reaction Rh(CH2CHCHCH2)(Cp)* + O* → Rh(CH2CHCCH2)(Cp)* + OH* on Rh(111) / harmonic transition-state theory on r2SCAN+rVV10//rev-vdW-DF2 (remark: the same calculation in rev-vdW-DF2 missed its lab check on barriers; an adsorbate's ring lies on the surface, and has nearly left its metal; the slab's lower magnetic state isn't used) / log10 of the site-normalized forward rate constant in s⁻¹ at unit coverages, 200 °C -4.0 / log10 of the site-normalized forward rate constant in s⁻¹ at unit coverages, 300 °C -1.2 / log10 of the site-normalized forward rate constant in s⁻¹ at unit coverages, 400 °C 0.9
SiFI* → SiF* + I* step on ZrSi2(021) with Si termination and axes c < a < b / rev-vdW-DF2 (remark: not checked against measurements) / reaction energy with each species adsorbed separately -0.96 eV